DFT results

Crystal, Space group, System, Functional, Result
Na2HgO2, I4/mmm, -1.5% uniaxial strain along [100], PBEsol, "lowest optical phonon frequency at Γ (imaginary shown as negative) 101.0 cm^-1; lattice thermal conductivity at 300 K, averaged over x, y and z 5.506 W m-1 K-1; 300 K lattice thermal conductivity (LTC) transverse to the c axis 4.818 W m-1 K-1; c-axis component of the lattice thermal conductivity tensor at 300 K 6.883 W m-1 K-1; Tr(κ_L)/3 at 300 K with zero isotopic mass variance 5.539 W m-1 K-1"
orthorhombic Sr2CuRuFe2Si4, "C222, No. 21", -, MACE-MPA-0 (machine-learned potential), VRH shear modulus G 52.04 GPa; E_Hill 126.5 GPa; Poisson's ratio ν_H in the Hill approximation 0.215; v_L (polycrystal) 5.204 km/s; S-wave velocity of the polycrystalline material 3.135 km/s; Debye characteristic temperature from elastic data 396.2 K
hexagonal ordered SrAuP0.5As0.5, "P-6m2, No. 187", -, r2SCAN, formation energy from the elements -1.05 eV/atom
triclinic KVOBr3Cl, "P1, No. 1", -0.75% biaxial strain in the (001) plane, optPBE-vdW, V/N 26.5 Å³/atom